First-principles data

interfacial B in the Cu(111)/Ti-TiN(111) coincidence interface (Ti-terminated TiN), one solute atom per 0.66 nm², matched at 4:3 surface cells, rotated by 30°, TiN strained by -2.4% and -2.4%; r²SCAN (remark: not checked against measurements; an idealized interface, with no sites tried inside the TiN; the conductor would break within itself first); E$_{FS}$^seg, bulk Cu interstitial site to TiN fracture surface (negative if bound) -0.90 eV